Computed values

Al8P7As (P3m1, trigonal) / PBEsol / effective mass of electrons 0.33 m0
Li3LaSb2 (P-3m1, trigonal), lattice fixed to that of Li3LaBi2 / PBEsol (remark: without LO-TO splitting) / maximum zone-center phonon frequency (no LO-TO splitting) 349 1/cm
Cu6ZnAl (P-6m2, hexagonal) / PET-OMAD-S (machine-learned potential) / lowest zone-center optical phonon frequency (negative if imaginary) 110.0 1/cm
MgAg2SnTe4 (I-4, tetragonal), uniaxial strain ε = +2.4% along [100] / PBE0 / theoretical direct band gap 1.691 eV
Mo6IrPt (Pm-3, cubic) / r2SCAN-L / D(E) averaged from about 0.4 eV below to about 0.4 eV above EF 1.132 states/eV per atom / E_mix (ref. Mo3Ir and Mo3Pt, both Pm-3n) 8.611 meV atom⁻¹
MnCo2Ga3 (P4/mmm, tetragonal), -3.6% biaxial strain in (110), no Poisson relaxation / LDA / magnetic moment per atom 0.38 μB per atom
Ag2ScBSe4 (I-4, tetragonal) / r²SCAN / lowest zone-center optical phonon frequency (negative if imaginary) 24.02 1/cm
Sc3SiC (Pm-3m, cubic) / r²SCAN / ν (Hill average) 0.176 / aggregate compressional wave velocity VP 8.439 km s⁻¹ / transverse acoustic velocity vT in polycrystalline form 5.293 km s⁻¹ / elastic Debye temperature θD 671.5 K
cubic double perovskite strontium aluminum niobate / r²SCAN (remark: doubtful: two programs disagree under PBEsol) / lowest zone-center optical phonon frequency (negative if imaginary) 43.13 1/cm
KGaSSe (R3m, rhombohedral) / HSE06+D3(BJ) / theoretical bandgap 1.95 eV
Hf2Nb2CN (Cmmm) / r2SCAN+SOC / D(E) averaged from about 0.2 eV below to about 0.2 eV above EF 0.450 states/eV per atom
Ta8Al2SiGe (P422, tetragonal) / r2SCAN-L / theoretical bandgap 0.00 eV